Simulation summary

Task: estimate the TASK result for W on Hf's site near the interface of monoclinic HfO2(001) on amorphous SiO2 (depth 1.1 Å into m-HfO2 measured from interface 2, 7 O neighbours) (remark: one site in one model; includes a wider rearrangement of the stack; the same calculation in HSE06 missed its lab check).
Answer: trap energy above the monoclinic HfO2 valence band, -1/-2 transition 5.38 eV and trap energy above the monoclinic HfO2 valence band, -2/-3 transition 5.19 eV